Computed values

| formula | symmetry | case | theory | remark | result |
|---|---|---|---|---|---|
| Y-substituted wurtzite AlN (33.3% cation-site substitution) | - | (0001)-oriented film at +3% biaxial strain, single Al32Y16N48 special quasirandom structure, lowest unconstrained polarization-switching path found for 48 formula units | HSE06 on r2SCAN+rVV10 geometries | not checked against measurements | switching barrier 26.8 meV per formula unit |
| single Pb atom on Se-deficient freestanding monolayer GaSe, one Se atom removed from the top surface | - | adsorption from the upper side, relaxed | r2SCAN+rVV10 | this method missed its lab check | height above the sheet's mid-plane 3.30 Å |
| Ge-centred dangling bond with Si₂Ge back-bonds near the SiO2/Si0.5Ge0.5(001) interface with Si0.5Ge0.5 at its own relaxed lattice constant | - | 0.9 Å into the Si0.5Ge0.5 from interface 1, total charge 0, reaction: Ge-H → H in one of that atom's back bonds | RPBE | one path at one site in one model; the products have a lower arrangement; the same calculation in HSE06 missed its lab check | reverse barrier 0.19 eV; reaction energy (final less initial state) 1.25 eV |
| amorphous In-Ga oxide (In:Ga = 1:2) | - | Ga atom (bonded to 5 O; 3.73 Å from the defect) at an O vacancy (charge +2; the missing O was bonded to 2 In and 1 Ga; nearest metals In at 1.6 Å, Ga at 2.6 Å, In at 2.6 Å, Ga at 3.1 Å and Ga at 3.6 Å) | HSE06 on r2SCAN geometries | such values missed their lab check; a learned potential made the glass; includes a lasting rearrangement of the glass | quadrupole coupling C_Q of ⁷¹Ga -9.8 MHz |
| one P atom adsorbed on bare NiSi(010) (Pnma, b < a and b < c) | - | - | r2SCAN+rVV10 | probably depends on the cell's size; the thin slab distorts; the surface is metastable, as it has a lower form | distance to the nearest Si atom (at the easiest hop's saddle) 2.23 Å; height above the clean surface's outermost atom (at the easiest hop's saddle) 1.62 Å; Bader charge (at the easiest hop's saddle) -1.13 e; magnitude of its Hirshfeld spin moment (at the easiest hop's saddle) 0.00 μB |
| originally bare monoclinic HfO2(-111) on which O has been replaced by 2 Cl at 0.8 per nm² | - | recoil ejection of Hf from the surface, outward normal recoil of Hf (5 Hf-O, 2 Hf-Cl surface bonds, depth 1.77 Å below the top atom), cell area 1.31 nm², 0 K | RPBE on r2SCAN geometries | not checked against measurements | frozen-atom removal energy (to take neutral Hf far away with every atom frozen) 22.16 eV |
| P42/nmc-phase ZrO2 whose cation sites are 18.8% Pr and whose O sites are 4.69% vacant, the vacancies compensating the dopant | - | unstressed, disorder represented by a single Zr26Pr6O61 quasirandom cell | DFT-PBEsol | the same calculation in r2SCAN+rVV10 missed its lab check; the tetragonal cell is distorted, and is tetragonal only on average; nearer to cubic than to tetragonal | energy relative to the monoclinic phase -81.4 meV per formula unit |
| otherwise hydrogen-terminated Si(110) surface | - | band of the Si-H stretch of SiH bonded to Ge and two Si (one mode per cell) beside the reacting site before the step GeH4(g) → GeH3* + H* (at two bonded surface atoms (bare Ge and bare Ge)), 1.3 nm² supercell | DFT-PBEsol | not checked against measurements | infrared intensity (per cell, field normal to the surface) 8.6 km/mol |
| bare monoclinic-phase ZrO2 (-111) substrate | - | surface O atom (bonded to 2 Zr, and to Ta of the adsorbate; 0.1 Å above the adsorbate-free surface's top heavy atom) beside intact adsorbed TaCl5, adsorbed at a surface density of 0.75 × 10¹⁴ per cm² | r2SCAN+rVV10 | - | shortest bond length O-Zr 2.15 Å; longest bond length O-Zr 2.28 Å; bond length O-Ta (to the adsorbate) 1.88 Å |
| the gas-phase dissociation Co(CO)2(NO)(SMe2) → Co(CO)(NO)(SMe2) + CO | - | - | r2SCAN-D4//ωB97X-D3(BJ) | not checked against measurements | bond dissociation energy at 0 K 1.78 eV |
| Ge(100)-(2×1):Cl (one Cl on each dimer atom) with 0.8 Cl per nm² replaced by F | - | removal of one surface atom as GeF(g), surface unit cell of 1.28 nm² | HSE06//r2SCAN+rVV10 | not checked against measurements; an upper bound | removal energy (at the easiest site found, with any ligands taken from the surface) 4.47 eV |
| hydroxylated (101) face of α-cristobalite SiO2 with 4.9 OH nm⁻² present as single silanols | - | band of the O-H stretch of weakly hydrogen-bonded OH bonded to Si (one mode per cell) at the reacting site before the step O-HfBr3* + H2S → O-HfBr2(SH)* + HBr (earlier: HfBr4 binds at O-H and loses Br as HBr), 1.6 nm² supercell | DFT-PBEsol | such values missed their lab check in r2SCAN+rVV10 | harmonic wavenumber 3428 cm-1 |
| initially bare Ru(0001), then modified (added Cl: 7.9 per nm²) | - | recoil ejection of RuCl from the surface, kick along the outward normal to the group fragment of 1 Ru and 1 Cl as a whole with ligands that it shared with its neighbours, which has 9 Ru-Ru, 2 Ru-Cl and 2 Cl-Ru bonds to the surface and whose Ru lies 2.09 Å below the highest atom, 0.76 nm² cell at 0 K | DFT-r2SCAN | - | mean Bader charge of the Cl bonded to it (before the kick) -0.43 e; mean Bader charge of the Ru bonded to it (before the kick) 0.15 e |
| amorphous In-Zn oxide (In:Zn = 5:1) | - | In atom (with a share of the trapped electrons; neighbours O at 2.07, 2.15, 2.26, 2.33 and 2.37 Å; nearest metal In at 2.89 Å; 4.11 Å from the defect) at interstitial H (charge -1; as a hydroxyl; nearest metals In at 2.5 Å, In at 2.5 Å, In at 2.6 Å, In at 2.9 Å and In at 2.9 Å) | HSE06 on r2SCAN geometries | such values missed their lab check, which had only other elements; a learned potential made the glass; the structure isn't a minimum in HSE06; it may ionize in a larger cell; metals trap two of the electrons, and in HSE06 such forms are almost never as stable as charge +1; includes a lasting rearrangement of the glass | quadrupole coupling C_Q of ¹¹⁵In 231 MHz; field-gradient asymmetry η 0.78 |
| ZrSiO4 | I41/amd | La on Zr's site next to interstitial H, in its lowest form at each charge | HSEsol | not checked against measurements | relaxation volume (charge +2, Fermi level at the valence band top) 18.9 Å³; relaxation volume (charge +2, Fermi level at the conduction band bottom) 27.0 Å³ |
| Bi at the Σ9 (114)[1-10] symmetric tilt grain boundary in bcc Mo | - | substituting for Mo 1.5 Å from the boundary plane, one solute atom per 0.84 nm² | DFT-r2SCAN | this method missed its lab check | segregation energy from a substitutional site in bulk Mo (negative if bound) -0.71 eV |
| Ni2Si | Pnma | W migration by the interstitial mechanism, axes b < a < c | PBEsol on r2SCAN geometries | not checked against measurements; the whole cell distorts, so it may depend on the cell's size | migration barrier (along [010]) 1.84 eV; migration barrier (in all three dimensions) 2.24 eV; solution energy at the highest saddle (against bulk W) 6.37 eV |
| non-crystalline ZnSnO3 | - | reaction Sn-O + H2 → Sn-H + H-O of one molecule with one Sn-O bond, TS, typical Sn–O bond of 2 Å, attacked Sn: 5 O, leaving O: 2 Sn, 1 Zn at 126°, 132° to the bond | r2SCAN+rVV10 | a learned potential made the glass; reducing the cations instead may be far more favourable; the attacked bond doesn't fully break | Bader charge of the attacked Sn 2.47 e; Bader charge of the leaving O -1.25 e; Bader charge of the molecule's attacking H -0.39 e; Bader charge of the transferred H 0.46 e |
| gaseous SnCl3(hfac) | - | name: trichloro(hexafluoroacetylacetonato)tin | binary-encounter-Bethe (BEB) theory on Hartree-Fock orbitals with an ωB97M-V threshold | not checked against measurements | total electron-impact ionization cross section at 100 eV 25.3 Å²; total electron-impact ionization cross section at 200 eV 21.8 Å²; total electron-impact ionization cross section at 500 eV 13.7 Å²; total electron-impact ionization cross section at 1000 eV 8.54 Å² |
| α-molybdic oxide | - | P interstitial defect (P_{i}) | DFT-HSE06 | a lower state may be missing; an unsure finite-size correction; the host's gap is unsure; this method missed its lab check | transition level above valence band (+5/+3) 1.83 eV; transition level below conduction band (+5/+3) 1.69 eV |
| 2H-WSe2 (P63/mmc) with Zr on 4.17% of the W sites (6.7×10²⁰ cm⁻³) | - | bulk layered crystal, periodic array of neutral dopants, at the undoped r2SCAN+rVV10 lattice, no spin-orbit coupling | r2SCAN on r2SCAN+rVV10 geometries | the same calculation in HSE06 missed its lab check | calculated change in the band gap on doping (between the host-like band edges) -0.082 eV |
| amorphous In-Zn oxide (In:Zn = 2:1) | - | O atom (bonded to 2 In and 1 Zn; 2.90 Å from the defect) at interstitial H (charge -1; as a hydroxyl; nearest metals In at 2.4 Å, In at 2.5 Å, Zn at 2.6 Å, In at 2.7 Å and In at 2.8 Å) | DFT-r2SCAN | such values missed their lab check; a learned potential made the glass; it may ionize in a larger cell; metals trap two of the electrons, and in HSE06 such forms are almost never as stable as charge +1; includes a lasting rearrangement of the glass | quadrupole coupling C_Q of ¹⁷O 4.47 MHz; field-gradient asymmetry η 0.78 |
| zinc blende cadmium telluride | F-43m | Sn substitutional on Cd (Sn_{Cd}), lowest-energy structure taken separately for each charge | DD-r2SCAN | not checked against measurements | relaxation volume (charge +1, Fermi level at the valence band top) 16.5 Å³; relaxation volume (charge +1, Fermi level at the conduction band bottom) 29.9 Å³; slope of the formation energy with tensile biaxial strain in the (001) plane (charge +1, Fermi level at the valence band top) -28 meV/%; slope of the formation energy with tensile strain under uniaxial stress along [110] (charge +1, Fermi level at the valence band top) -14 meV/% |
| transition structure of the gas-phase WCl5 + Si(NH2)(OSiH3)3 → W(NHSi(OSiH3)3)Cl4 + HCl reaction | - | doublet path; second reactant: a molecular model of an amino group on oxide; surface modeled: silicon oxynitride | ωB97X-D3(BJ) | - | H-Cl distance (forming bond) 1.39 Å; H-Cl Mayer bond order (forming bond) 0.71 |
| Bi_Nb substitutional defect in amorphous Ni60Nb40 | - | site-averaged | RPBE on r2SCAN geometries | not checked against measurements; a learned potential made the glass; only 1 site gave a value; sites were chosen for an easy hop of the host's atom | binding energy to a neighbouring Nb vacancy (positive if they attract) 0.13 eV |
| intermediate of the gas-phase ligand exchange Co(Me-amd)2 + Zn(C2H5)2 → Co(Me-amd)(C2H5) + Zn(Me-amd)(C2H5) | - | quartet, with both the old and the new bonds; Me-amd: N,N'-dimethylacetamidinate | PBE0-D3(BJ)//ωB97X-D3(BJ) | not checked against measurements | enthalpy at 298 K relative to the separated reactants -72.9 kJ/mol |
| sublimation 1/2 In2(C5H9O2)2(C4H9)4(s) → InC13H27O2(g) (C5H9O2 has SMILES [O-]CC1CCCO1, C4H9 has SMILES [CH2-]C(C)C) | - | hypothetical molecular crystal isostructural with the Al analogue, space group P-1, 1 f.u. per primitive cell | rev-vdW-DF2 | this method missed its lab check on differences between like compounds; this functional's sublimation energies depend on the pseudopotentials | static sublimation energy (no vibrations) 165.7 kJ/mol; sublimation enthalpy at 298 K 161.0 kJ/mol |
| amorphous In-Ga oxide (In:Ga = 1:1) | - | In atom (neighbours O at 2.06, 2.10 and 2.10 Å; H at 1.68 Å; nearest metal Ga at 3.39 Å; 1.68 Å from the defect) at interstitial H (charge -1; as H on metal; nearest metals In at 1.7 Å, Ga at 2.7 Å, In at 2.8 Å, Ga at 2.8 Å and Ga at 3.4 Å) | LAK ΔSCF on r2SCAN geometries | not checked against measurements; a learned potential made the glass; usually not the lowest form at this charge; without the cell's charged background, about 0.2 eV higher per unit of positive charge | core-level In 3d binding-energy shift (relative to its element's mean in the defect-free film) 0.34 eV |
| Si0.5Ge0.5(100) with Si–OH and Ge–H on every dimer, alternating sides along the dimer row | - | O atom (bonded to 2 Si of the surface) of adsorbed atomic O, adsorbed at a surface density of 0.82 × 10¹⁴ per cm² | r2SCAN on r2SCAN+rVV10 geometries | one random arrangement of the alloy; a bond of the surface opens | Bader charge of O (ground state) -1.65 e; Bader charge of O (with the core hole, counting its charge) -0.97 e; adsorbate's gain of Bader electrons with the core hole (which overstates the charge transfer) 0.33 |
| amorphous GaZnO_x (Ga/Zn = 1/5) | - | Zn atom (bonded to 4 O at 1.96 to 1.99 Å), defect-free, melt-quenched sample 3 | DFT-r2SCAN | such values missed their lab check; a learned potential made the glass | quadrupole coupling C_Q of ⁶⁷Zn 30.8 MHz; field-gradient asymmetry η 0.16 |
| ordered Hf0.5Zr0.5O2 | Pc | Au substitutional on Hf (Au_{Hf}), μ_tot(q = +1) = 0 μB, μ_tot(q = 0) = 1 μB | HISS + one-dimensional multiphonon theory with HSE06 coupling | the host also self-traps holes; near or past the s-wave limit, so it only shows fast capture; such values missed their lab check badly, and real capture can be far faster | direct multiphonon capture cross-section at 300 K (hole capture at charge 0) 4.3e-14 cm² |
| amorphous InGaO_x (In/Ga = 3/1) | - | O atom (bonded to 3 In; 3.29 Å from the defect) at an O vacancy (charge +2; the missing O was bonded to 2 In and 1 Ga; nearest metals Ga at 2.1 Å, In at 2.5 Å, In at 2.7 Å, In at 3.1 Å and In at 3.2 Å) | LAK on r2SCAN geometries | such values missed their lab check; a learned potential made the glass | quadrupole coupling C_Q of ¹⁷O 2.86 MHz |